Calculated properties

Formula	Space group	Method	Remark	Result
RbSb₄O₆I	P6/mmm, No. 191	HSE06 hybrid DFT	-	calculated minimum direct band gap 3.56 eV
CsCdScTe₃	Cmcm, No. 63	HSE06 hybrid DFT	-	calculated minimum direct band gap 1.81 eV
NaNdTi₂O₆	P2₁/m, No. 11	r2SCAN meta-GGA	4f levels left out	calculated minimum direct band gap 2.62 eV
K2ZnGeS4	I-4	HSE06 hybrid DFT	-	calculated minimum direct band gap 3.63 eV
CsLaTiO₄	Pnma, No. 62	r2SCAN meta-GGA	-	calculated minimum direct band gap 4.80 eV
rhodium vanadate (RhVO₄)	Cmcm, No. 63	r2SCAN meta-GGA	-	calculated minimum direct band gap 0.98 eV
SrZnOSe	P6₃mc, No. 186	r2SCAN meta-GGA	-	calculated minimum direct band gap 2.64 eV
Al₃AsSe₃	Cm, No. 8	HSE06+D3	-	calculated minimum direct band gap 1.92 eV; mass density 4.00 g/cc; formation energy with respect to competing phases 32 meV atom⁻¹
K8OBr6	Fm-3m	r2SCAN meta-GGA	-	calculated minimum direct band gap 2.38 eV
YGeCl₅	P2₁/m, No. 11	HSE06 hybrid DFT	-	calculated minimum direct band gap 5.01 eV
NbMoO5Cl	P21/m	HSE06 hybrid DFT	-	calculated minimum direct band gap 2.99 eV
KCuTe	P6₃/mmc, No. 194	HSE06 hybrid DFT	-	calculated minimum direct band gap 1.74 eV
YBr₂F	P6₃/mmc, No. 194	HSE06 hybrid DFT	-	calculated minimum direct band gap 4.95 eV
CaCo₂O₄	P2₁/m, No. 11	r2SCAN meta-GGA	-	calculated minimum direct band gap 1.83 eV
YOAt	C2/m, No. 12	HSE06+D3	-	calculated minimum direct band gap 3.58 eV; mass density 6.80 g/cc; formation energy with respect to competing phases 35 meV atom⁻¹
InHf2SbO8	C2/m	HSE06 hybrid DFT	-	calculated minimum direct band gap 4.19 eV